Computed values

Within DD-PBE0 on HSE06 geometries, the C(O)-F(O) associate in sapphire (alumina) (charge +1, spin 1, about C1 symmetry) (remark: the ground state is unsure) is found to have a summed spin population Σρ(Al) of 0.21 electrons, a summed spin population Σρ(C) of 1.44 electrons, a summed spin population Σρ(F) of 0.00 electrons and a summed spin population Σρ(O) of 0.35 electrons.

Within r2SCAN on r2SCAN+rVV10 geometries, a surface O atom (bonded to 3 Hf, and to Si of the adsorbate; 0.5 Å below the adsorbate-free surface's top heavy atom) beside intact adsorbed Si(OEt)4 on bare monoclinic HfO2(-111) (coverage 0.76 per nm²) is found to have a Q_Bader of O (ground state) of -1.47 e and an O Bader charge (core-hole state, incl. hole charge) of -0.88 e.

a shorted capacitor of polar (Pca21) HfO2 (001) between W(110) electrodes (8 cation planes thick, bcc W strained to fit the film, abrupt single-domain model, polarization counted from cubic fluorite, with 1/2 O removed and 1/2 N added for each outermost cation at its top interface) was studied in PBEsol on r2SCAN+rVV10 geometries (remark: not checked against measurements; such voltages were far off in lab checks, mostly with the wrong sign), where its built-in voltage (ΦBn,top − ΦBn,bottom)/q at D = 0 equals -0.39 V.

Within PBEsol, the band of the Mo-Cl stretch of Cl bonded to Mo and W (one mode per cell) at the reacting site after the step MoCl4* → MoCl3* + Cl* (earlier: MoCl5 dissociates at its bond to Cl) on bare W(110) (1.1 nm² cell) (remark: such values missed their lab check in r2SCAN+rVV10; the product may have lower forms) is found to have a harmonic wavenumber of 323 1/cm.

S diffusing interstitially in α-beryllium oxide (path: the lowest for long-range travel along one line, charge +2) was studied in HSE06 (remark: a rival form or path lies close; not checked against measurements), where its lowest principal value of the elastic dipole difference, saddle point minus orientation-averaged ground state (positive = expansive) equals -5.3 eV, its middle eigenvalue of ΔP = P_saddle − ⟨P_ground state⟩, with ⟨ ⟩ the average over orientations (positive for lattice expansion) equals 2.5 eV and its maximum eigenvalue of the elastic dipole difference P_saddle − ⟨Pgs⟩, with ⟨ ⟩ the average over orientations (positive = expansive) equals 9.6 eV.

The reaction O-H* + Zr(OtBu)4 → O-Zr(OtBu)3* + tBuOH (first ligand exchange) on hydroxylated monoclinic ZrO2(-111), with 4.5 bridging OH per nm² (1.33 nm² cell) was studied in r2SCAN+rVV10, where its newly formed Zr–O bond distance in the final state equals 2.01 Å.

Within RPBE//rev-vdW-DF2, SiH2I2 adsorbed on Si-terminated C54-TiSi2(111) precovered with 15.4 F per nm² (1.36 nm² cell) (remark: the same calculation in rev-vdW-DF2 missed its lab check on clean surfaces; the surface itself rearranges; the layer rearranges into a lower form than its reference; a pose with a barely broken bond is lower; an adsorbed state may be short-lived; it may split as it lands; the layer has a lower arrangement that the search missed; may include a further rebuilding of the surface; it binds differently on the clean surface) is found to have a ΔΔE_ads vs. clean surface (positive = weaker binding) of -0.11 eV.

Within DD-r2SCAN, the S(As)-V(As) associate in GaAs (gallium arsenide) (net spin 0 μB at charge 0 and 1 μB at charge -1) (remark: the same atoms are lower as another defect; it has rearranged away from the named sites; one vibration describes it poorly; such values missed their lab check) is found to have a Huang–Rhys S of the final charge state 0 after a vertical transition at the geometry of charge state -1 of 34, an accepting-mode phonon energy ħΩ for charge state 0, along the 0/-1 configuration coordinate of 11 meV, a Huang–Rhys S of the final charge state -1 after a vertical transition at the geometry of charge state 0 of 86, an accepting-mode phonon energy ħΩ for charge state -1, along the 0/-1 configuration coordinate of 10 meV and a photoluminescence linewidth at 0 K for recombination of a valence-band hole with the defect in charge state -1 of 0.06 eV.